| Compound | Space group | Functional | Result |
|---|---|---|---|
| LiSnBr3 | R3c | GGA-PBEsol | volume 28.3 Å³ per atom |
| La1 Li2 S4 Sb1 | C2 | r²SCAN | density 3.71 g/cm³; energy above competing phases 30 meV/atom; cohesive energy 4.11 eV/atom |